DFT results

a single H₂O (molecular or dissociated into 2 OH) in a-InZnO (In:Zn = 2:1) (at a site beside a void where it rests at charge 0 as two hydroxyls, with O bonded to In at 2.26 Å, In at 2.27 Å, In at 2.31 Å, and O bonded to Zn at 1.99 Å, In at 2.18 Å, Zn at 2.25 Å) was studied in r2SCAN (remark: a learned potential made the glass; not checked against measurements, and a related check on crystals missed; one site in one model), where its energy of the hydroxyl pair with respect to the undissociated molecule equals -0.95 eV.
Within HSE06, one added water molecule (whole or as two hydroxyls) in amorphous Ga-Zn oxide (Ga:Zn = 1:2) (at a site beside a void where it rests at charge 0 as two hydroxyls, with O bonded to Ga at 1.98 Å, Zn at 2.06 Å, Zn at 2.11 Å, and O bonded to Zn at 2.03 Å, Zn at 2.08 Å, Zn at 2.09 Å) (remark: a learned potential made the glass; not checked against measurements, and a related check on crystals missed; one site in one model) is found to have an energy of the hydroxyl pair with respect to the undissociated molecule of -0.51 eV.